DFT results

Q: What does r2SCAN meta-GGA give for the (001) surface of Lu2Hf4Ga3C3 [Cmcm]?
A: The surface energy is 2.0 J/m².

Task: estimate the r²SCAN+rVV10 result for zinc-blende BN(100) on top of tetragonal SrHCl(001).
Answer: work of separation 0.269 J/m², shortest distance across 2.50 Å and interface dipole 0.250 eV